Tl2S (space group P-3m1) by r²SCAN+rVV10 → crystal density 8.13 g/cm3, energy above the lowest-energy combination of other phases 18 meV/atom, cohesive energy of the solid 3.00 eV/atom, density of states at the Fermi energy 0.06 per eV per atom [experiment: Tl2S (R-3): cohesive energy = 2.52 eV per atom (heats of formation); Tl2S (carlinite, R-3): density = 8.39 g/cm³ (single crystal)]
NaSrGeRuO6 (space group P4/nmm) by HSE → calculated energy band gap 1.9 eV
Tl2Re3Cl18 (space group P1) by r²SCAN+rVV10 → magnetic moment per atom 0.0 μB/atom
Ba2V3(PF6)F18 (space group P1) by HSE → calculated energy band gap 4.9 eV
LiCa2NiN2 (space group P4_2/mnm), double counting: fixed, bands: r2scan, kelvin: 600 by r²SCAN+DMFT at 600 K with a fixed double counting → proportion of states on the magnetic ions at the poorer edge of the DMFT band gap, defined as 0 if the gap is absent or set by a broad band 47 %
Zn7Al2Sn2GeTe8 (space group P-4m2) by r²SCAN+rVV10 → volume per atom 29 A^3/atom
BaCa2MnPHF4 (space group R-3m) by r²SCAN → enthalpy of formation -2.8 eV/atom
Ti6Ge (space group C2/m) by r²SCAN → volume per atom 17 A^3/atom
MgSc3GeN5 (space group R3m) by r²SCAN → volume per atom 11 A^3/atom
GaRuO4 (space group Cmmm) by r²SCAN → maximum on-site magnetic moment 1.51 Bohr magnetons, saturation magnetisation μ_0M_s 0.00 T, FM stabilisation energy against the most favourable competing order -31 meV per magnetic atom
MgSn2Sb2 (space group R-3m) by r²SCAN+rVV10 → crystal density 5.97 g/cm3, energy above the lowest-energy combination of other phases 28 meV/atom, cohesive energy of the solid 3.01 eV/atom, density of states at the Fermi energy 0.19 per eV per atom
Ga2TaO5 (space group P-1) by r²SCAN → volume per atom 12 A^3/atom
Zn4MoN4 (space group P1) by r²SCAN → volume per atom 13 A^3/atom
Mn4Si2B (space group I4/mmm) by r²SCAN → maximum on-site magnetic moment 3.44 Bohr magnetons, saturation magnetisation μ_0M_s 0.00 T, absolute value of the spin polarization at EF 0.00 %, FM stabilisation energy against the most favourable competing order -93 meV per magnetic atom
Hg2Mn3O8 (space group C2/m) by r²SCAN+U → maximum on-site magnetic moment 2.68 Bohr magnetons, saturation magnetisation μ_0M_s 0.00 T, FM stabilisation energy against the most favourable competing order -1 meV per magnetic atom
LaThCo4B4 (space group F222), (111) surface, no spin by r²SCAN → E_surf 1.6 J/m²